First-principles data

IrMo2O8Sc (Immm) | r2SCAN+U | calculated band gap: 0.25 eV